According to rVV10, monoclinic N2S3O in Cc (under an applied pressure of 4 GPa) (remark: without LO-TO splitting) has a highest zone-center phonon of 1003 cm-1.